First-principles data

Q: What does r²SCAN give for YTaAg3Ga3 (P-4m2) (+1.5% biaxial strain in the (110) plane)?
A: The E_strain is 4.018 meV atom⁻¹ and the average in-plane normal stress (+ tensile, − compressive) is 2.276 GPa.

Task: estimate the PBEsol result for Mn2IrCu (C2/m) (in the Mn2IrPd lattice).
Answer: largest atomic spin magnetic moment 3.125 Bohr magnetons